Calculated properties

Te1 Ti2 in I4/mmm, #139, neutral point defect H_i, 27-atom supercell, Ti-rich conditions by OFR2 (remark: doubtful: it includes the strain energy of another functional's geometry) -> E_form -0.32 eV
La2Ni2O5 in P42/m, (110) surface, 9.3 Å film by HISS+SOC (remark: doubtful: it includes the strain energy of another functional's geometry) -> surface energy 1.36 J/m^2
Cd1 Mg1 Se4 Zn2 in P3m1, #156, point defect Bi_Zn (site 1 of 2), site fraction 1/8 by TASK -> total magnetization of the cell 1.012 Bohr magnetons, highest spin magnetic moment among all atomic sites 0.401 Bohr magnetons
Sc3RhIn3Sn2 in P-62m by r2SCAN -> volume 21.9 Å^3/atom